Formula  Symmetry  Theory  Remark  Result
wurtzite-stannite Cu2CdSiSe4  -  r2SCAN+rVV10  -  flatness of the equilibrium crystal habit 1.443; relative area of the most exposed facet family in the Wulff construction 42 %; weighted surface energy of the Wulff shape 0.45 J m-2; energy of formation for a particle 5 nanometres in size -0.371 eV per atom
MgZrO3  R3c  r2SCAN+rVV10  -  flatness of the equilibrium crystal habit 1; weighted surface energy of the Wulff shape 1.94 J m-2
CdInSbTe  R3m  r2SCAN+rVV10  -  flatness of the equilibrium crystal habit 1; weighted surface energy of the Wulff shape 0.465 J m-2
SrCa2BN3  P4/mmm  DFT (r2SCAN)  -  flatness of the equilibrium crystal habit 1; relative area of the most exposed facet family in the Wulff construction 71 %; weighted surface energy of the Wulff shape 0.76 J m-2; energy of formation for a particle 5 nanometres in size -1.061 eV per atom
enargite-type Cu3PSe4  -  r2SCAN+rVV10  -  flatness of the equilibrium crystal habit 1.079; weighted surface energy of the Wulff shape 0.43 J m-2
Sr3As4  Fdd2  r2SCAN+rVV10  -  flatness of the equilibrium crystal habit 1.062; weighted surface energy of the Wulff shape 0.69 J m-2
Cu2HgSiSe2S2  C2  r2SCAN+rVV10  -  flatness of the equilibrium crystal habit 1.22; relative area of the most exposed facet family in the Wulff construction 29 %; weighted surface energy of the Wulff shape 0.556 J m-2
polar orthorhombic ZrO2  -  r2SCAN+rVV10  -  flatness of the equilibrium crystal habit 1.119
Sb3Te2S2  C2/m  r2SCAN+rVV10  -  flatness of the equilibrium crystal habit 1.17; relative area of the most exposed facet family in the Wulff construction 32 %; weighted surface energy of the Wulff shape 0.221 J m-2; energy of formation for a particle 5 nanometres in size -0.042 eV per atom; sphericity of the equilibrium crystal shape 0.92
Bi2MgTiO6  R3  DFT (r2SCAN)  -  flatness of the equilibrium crystal habit 1
LN-type ZnSnO3  -  r2SCAN+rVV10  -  flatness of the equilibrium crystal habit 1.037
Ba3Bi4  Fdd2  r2SCAN+rVV10  with most of the surface rearranged  flatness of the equilibrium crystal habit 1.05
Na3Fe5O9  C2/c  r2SCAN+U+rVV10  -  flatness of the equilibrium crystal habit 1.42; weighted surface energy of the Wulff shape 1.10 J m-2
Li2CdGeSe4  Pmn2_1  r2SCAN+rVV10  -  flatness of the equilibrium crystal habit 1.43; weighted surface energy of the Wulff shape 0.429 J m-2; energy of formation for a particle 5 nanometres in size -0.782 eV per atom
CuCd4Se5  I-4m2  r2SCAN+rVV10  -  flatness of the equilibrium crystal habit 1; weighted surface energy of the Wulff shape 0.503 J m-2
Tl3NbO4  Imm2  DFT (r2SCAN)  -  flatness of the equilibrium crystal habit 1.076; weighted surface energy of the Wulff shape 0.27 J m-2
InGaAsP  R3m  r2SCAN+rVV10  -  flatness of the equilibrium crystal habit 1; weighted surface energy of the Wulff shape 0.72 J m-2
wurtzite-stannite Cu2MgSiS4  -  r2SCAN+rVV10  -  flatness of the equilibrium crystal habit 1.47; relative area of the most exposed facet family in the Wulff construction 35 %; weighted surface energy of the Wulff shape 0.565 J m-2
Sn3GeTe4  R3m  r2SCAN+rVV10  -  flatness of the equilibrium crystal habit 1.04
ZnTiN2  Pna21  DFT (r2SCAN)  -  flatness of the equilibrium crystal habit 1.02; weighted surface energy of the Wulff shape 1.894 J m-2
Cu2CdSiTe4  Pmn21  r2SCAN+rVV10  -  flatness of the equilibrium crystal habit 1.4; relative area of the most exposed facet family in the Wulff construction 45 %; weighted surface energy of the Wulff shape 0.412 J m-2
GaAlAsP  Pmm2  r2SCAN+rVV10  -  flatness of the equilibrium crystal habit 1.01
Li3GaSiO5  Pna2_1  DFT (r2SCAN)  -  flatness of the equilibrium crystal habit 1.06; weighted surface energy of the Wulff shape 1.227 J m-2
KBePO4  Pna2_1  DFT (r2SCAN)  -  flatness of the equilibrium crystal habit 1.02; relative area of the most exposed facet family in the Wulff construction 23 %; weighted surface energy of the Wulff shape 0.67 J m-2